compound & symmetry & system & theory & remark & result \\
\hline
Ca-doped monoclinic ZrO$_2$ (P21/c) with Ca on 6.25% of cation sites and charge-compensating vacancies on 3.12% of O sites & - & in-plane cell vectors of the polar phase's (001) plane scaled by +2% biaxial strain, own orientation of lowest energy, one special quasi-random Zr$_{30}$Ca$_2$O$_{62}$ cell & r2SCAN+rVV10 & not checked against measurements & ⟨ε^S⟩, static relative permittivity 19.2; strain-clamped static permittivity along the film normal, with both the long axis and the twofold axis in the plane of the film 21.2; ⟨ε$_∞$⟩ 4.74; ε$_{min}$^S (static, smallest principal value) 16.4; intermediate principal value of the clamped static dielectric tensor 20.0; highest principal static relative permittivity at constant strain 21.2 \\
α-quartz SiO2 & P3221 & C on Si's site next to Hf on Si's site, charge +1, spin 1/2, about C1 symmetry, nucleus: Si with 4 O at 1.61 to 1.62 Å, 3.94 Å from the atom with the most spin & r2SCAN on HSE06 geometries & - & spin-up minus spin-down electron count in the atom's Voronoi cell 0.000 electrons \\
m-ZrO$_2$ & - & Mg–Ge defect pair ($\mathrm{Mg_{Zr}}$–$\mathrm{Ge_{Zr}}$), charge -1, spin 1/2, about C1 symmetry, nucleus: Mg with 6 O at 2.07 to 2.32 Å, part of the defect, 2.91 Å from the atom with the most spin & r2SCAN on HSE06 geometries & this charge is never the stable one & C$_Q$(²⁵Mg) 8.15 MHz; spin-up minus spin-down electron count in the atom's Voronoi cell 0.002 electrons \\
amorphous Ga-Zn oxide (Ga:Zn = 1:2) & - & O atom (bonded to 1 Ga and 3 Zn; 3.25 Å from the defect) at an O vacancy (charge +2; the missing O was bonded to 1 Ga and 3 Zn; nearest metals Ga at 1.8 Å, Zn at 2.2 Å, Zn at 2.3 Å, Zn at 2.3 Å and Zn at 3.1 Å) & DFT (r2SCAN) & such values missed their lab check; a learned potential made the glass & ¹⁷O quadrupole coupling C_Q (eQV_zz/h) 3.15 MHz; η (EFG) 0.59 \\